We ran B3LYP on B2GeO6Pb (R-3, rhombohedral) and found that its elastic tensor component C33 is 136.1 GPa, its elastic tensor component C44 is 39.85 GPa, its Hill-averaged Poisson ratio is 0.297, its longitudinal sound velocity vl (polycrystalline) is 5.939 km s⁻¹, its polycrystalline transverse sound velocity is 3.188 km s⁻¹ and its θD^el is 471.6 K. We ran DFT (LDA) on IPb2Sb (R-3m, rhombohedral) and found that its V/N is 33.6 Å³ per atom. We ran MACE-MPA-0 (machine-learned potential) on La2YO3 (lanthanum yttrium oxide) (C2/m, monoclinic) and found that its V/N is 15.9 Å³ per atom. We ran DFT-r2SCAN on GeP3Pb2W6 (Cmm2, orthorhombic) and found that its average DOS within approximately ±0.4 eV of the Fermi level is 0.528 states/eV per atom, its max. Γ phonon freq. (computed cell) is 386.9 1/cm and its ΔE_mix vs. P4mm W2GeP and P4mm W2PbP is 56.23 meV atom⁻¹.